DFT results

We ran PBE on a neutral S vacancy (next to 3 W) in TaWS2Se2 [P3m1] (24-atom cell, from the pure elements) (remark: doubtful: it includes the strain energy of another functional's geometry) and found that its formation energy is 3.45 eV. When the point defect Vac$_\text{Ti}^{0}$ (next to 2 C and 4 N) in Ti$_5$CN$_4$ [C2/m] (30-atom supercell, elemental reference states) is calculated with r²SCAN+rVV10 (remark: doubtful: it includes the strain energy of another functional's geometry), the formation energy is 4.48 eV. We ran rev-vdW-DF2 on the point defect Vac$_\text{S}^{0}$ (site 1 of 3) in Ta$_2$PdS$_6$ [C2/m] (27-atom supercell, elemental reference states) (remark: doubtful: it includes the strain energy of another functional's geometry) and found that its formation energy is 2.15 eV. We ran PBEsol on the point defect Cd$_\text{Zn}^{0}$ in MgCd$_2$ZnS$_4$ [P3m1] ((0001) biaxial strain ε = +0.5%, 32-atom cell, relative to the pure elements) and found that its formation energy is 0.20 eV.